| formula | symmetry | system | theory | result |
|---|---|---|---|---|
| hexagonal Co6MgP4 | P-6m2, no. 187 | - | LDA | formation enthalpy -0.8 eV/atom |
| Ba2SrPbSe4 | P2/m | +2.25% biaxial strain in the (001) plane, other dimensions held | evGW0@r2SCAN | calculated electronic band gap 3.1 eV |